{"compound": "pyrite-type zinc diselenide", "method": "a photovoltaic cell's simulation (drift-diffusion, with HSE06's gap and AMSET on r2SCAN's bands)", "cell efficiency in sunlight [%]": 7.91, "fill factor in sunlight [%]": 79, "short-circuit current per watt in sunlight [mA/W]": 113, "open-circuit voltage in sunlight [V]": 0.88}
{"compound": "Ga4SnSb2Se", "space_group": "I-42m, No. 121", "method": "a photovoltaic cell's simulation (drift-diffusion, with HSE06's gap and AMSET on r2SCAN's bands)", "cell efficiency in sunlight [%]": 2, "fill factor in sunlight [%]": 42, "short-circuit current per watt in sunlight [mA/W]": 395, "open-circuit voltage in sunlight [V]": 0.12}
{"compound": "6H-Ba4Ta2O9", "space_group": "P63/m, No. 176", "method": "a photovoltaic cell's simulation (drift-diffusion, with HSE06's gap and AMSET on r2SCAN's bands)", "cell efficiency in sunlight [%]": 0}
{"compound": "MgZrN2 (magnesium zirconium nitride)", "space_group": "I41/amd, No. 141", "system": "light: sun, lifetime: 1, gap: HSE06, bands: semilocal", "method": "a photovoltaic cell's simulation (drift-diffusion, with HSE06's gap and AMSET on r2SCAN's bands)", "cell efficiency in sunlight [%]": 4.7, "open-circuit voltage in sunlight [V]": 0.76, "short-circuit current per watt in sunlight [mA/W]": 89, "fill factor in sunlight [%]": 69}